Calculated properties

one-shot HSE06 on r2SCAN+rVV10 orbitals and geometries run on free-standing Hf₀.₅Zr₀.₅O₂ slab (parent phase: monoclinic P21/c, orientation: (1̄11), cation layers: 6), Hf and Zr in alternate planes, with 2 H2O taken up on each face, doped with 1 Sr for Hf and 1 O vacancy per 44 Å² cell, dopants in the middle layers (remark: not checked against measurements) finished: solution energy (taking up rock-salt SrO and giving off monoclinic HfO2) = 1.560 eV per Sr